Calculated properties

Q: What does r²SCAN give for Rh2CuGa (Fm-3m)?
A: The crystal density is 10.77 g/cm3, the avg. NN distance rNN is 2.570 Å, the lattice parameter a is 5.936 Å and the average Ga-site bond length (8 nearest neighbors) is 2.570 Å.